{"compound": "cubic Au", "space_group": "#225", "system": "substitutional Ar on the Au site at the 1/2⟨110⟩ 60° dislocation, 1/2⟨110⟩(111) slip system, dislocation line along ⟨110⟩, one defect every 8.7 Å along the dislocation", "method": "PBEsol", "dNN(Ar) at the dislocation core [Å]": 2.92, "net charge of Ar at the dislocation core from Löwdin population analysis [e]": 0.11, "distance from the dislocation core center to the most stable site [Å]": 3.8, "excess Voronoi volume of the lowest-energy site, evaluated in the undecorated dislocation core [%]": 4.7}
{"compound": "C", "space_group": "Fd-3m", "system": "Ag on C's site, charge -2, spin 1/2, about Cs symmetry, nucleus: C with 4 C at 1.49 to 1.56 Å, 1.49 Å from the atom with the most spin, mean of 3 alike", "method": "r²SCAN on HSE06 geometries", "site spin magnetisation (Voronoi-cell integration) [electrons]": -0.005}
{"compound": "cubic Mg₃CdTe₄", "space_group": "#215", "system": "W_Cd defect, chemically ordered alloy", "method": "DD-RSH-CAM", "most positive thermodynamically stable charge state [e]": 2, "lowest stable charge state [e]": -1}
{"compound": "amorphous In-Ga-Zn oxide (In:Ga:Zn = 10:1:1)", "system": "O atom (bonded to 3 In; to 4 In without the defect; 2.51 Å from the defect) at an O vacancy holding two H (charge +2; as one H on metal and a hydroxyl; the missing O was bonded to 2 In and 1 Ga; nearest metals Ga at 1.8 Å, In at 2.0 Å, In at 2.3 Å, In at 3.2 Å and In at 3.5 Å)", "method": "r2SCAN", "remark": "such values missed their lab check; a learned potential made the glass", "¹⁷O C_Q [MHz]": 5.40, "asymmetry parameter of the nuclear quadrupole interaction": 0.16}